Simulation summary

WSiGe (Cmmm, No. 65), 1/1 SL by DFT-PBE => compression modulus 192 GPa